Q: What does PBE+D3(BJ) give for the neutral Li self-interstitial in LiH (No. 166) (-2.4% biaxial (111) strain, 54-atom supercell, H-rich conditions) (remark: doubtful: it includes the strain energy of another functional's geometry)?
A: The formation energy E_f is 3.53 eV.

Task: estimate the SevenNet-0 (machine-learned potential) result for a neutral S-on-W antisite (site 1 of 4) in W4SSe7 (P3m1) (36-atom cell, from the pure elements) (remark: doubtful: it includes the strain energy of another functional's geometry).
Answer: formation energy E_f 4.11 eV

Task: estimate the DFT (PBEsol) result for neutral O in an interstitial position in Pb2TeS (No. 166) (28 atoms per supercell, pure elements as reference).
Answer: formation energy E_f -0.45 eV

Task: estimate the MACE-MPA-0 (machine-learned potential) result for a neutral N vacancy (site 5 of 6) in Al2Ga3InN6 (No. 8) (36 atoms per supercell, pure elements as reference).
Answer: formation energy E_f 2.93 eV

Task: estimate the r2SCAN meta-GGA result for a neutral Al vacancy (site 6 of 6) in Al12NbTaTi2 (No. 47) (32 atoms per supercell, pure elements as reference).
Answer: formation energy E_f 2.99 eV

Task: estimate the DFT (PBE) result for a neutral Pd-on-Mn antisite in Pd6FeMn (No. 225) (32 atoms per supercell, pure elements as reference).
Answer: formation energy E_f 1.06 eV

Task: estimate the PBE+D3 result for a neutral In vacancy (site 2 of 3) in AlIn6P7 (No. 119) (28 atoms per supercell, pure elements as reference) (remark: doubtful: it includes the strain energy of another functional's geometry).
Answer: formation energy E_f 3.69 eV

Task: estimate the vdW-DF result for a neutral K vacancy in Ti2LaKO6 (No. 123) (40 atoms per supercell, pure elements as reference) (remark: doubtful: it includes the strain energy of another functional's geometry).
Answer: formation energy E_f 4.08 eV

Task: estimate the r2SCAN meta-GGA result for a neutral Zn-on-Mg antisite in Zn3MgS2Se2 (No. 156) (32 atoms per supercell, pure elements as reference).
Answer: formation energy E_f 1.36 eV

Task: estimate the MACE-MPA-0 (machine-learned potential) result for a neutral S-on-Se antisite in Sn4S5Se3 (No. 160) (24 atoms per supercell, pure elements as reference).
Answer: formation energy E_f -0.03 eV

Q: What does PBEsol+D3(BJ) give for a neutral Zn vacancy in ZnCdMg2O4 (No. 99) (32 atoms per supercell, pure elements as reference) (remark: doubtful: it includes the strain energy of another functional's geometry)?
A: The formation energy E_f is 4.39 eV.

Task: estimate the r2SCAN+D3(BJ)-ATM result for a neutral Os-on-Mo antisite in A15 OsMo3 (No. 223) (Os-rich environment, 32 atoms per supercell).
Answer: formation energy E_f 0.35 eV

Task: estimate the revTPSS result for a neutral S-on-Se antisite in Cd4Se3S (No. 215) (32 atoms per supercell, pure elements as reference) (remark: doubtful: it includes the strain energy of another functional's geometry).
Answer: formation energy E_f -0.10 eV

Q: What does rVV10 give for a neutral Mo vacancy (site 1 of 3) in Mo3WSeTe7 (No. 156) (36 atoms per supercell, pure elements as reference)?
A: The formation energy E_f is 3.02 eV.

Q: What does BLYP give for a neutral Co-on-Ge antisite in Co4GeSi3 (No. 146) (32 atoms per supercell, pure elements as reference) (remark: doubtful: it includes the strain energy of another functional's geometry)?
A: The formation energy E_f is 0.07 eV.

Q: What does MACE-MPA-0 (machine-learned potential) give for a neutral Ge vacancy in Ge2N2O (No. 8) (30 atoms per supercell, pure elements as reference)?
A: The formation energy E_f is 8.59 eV.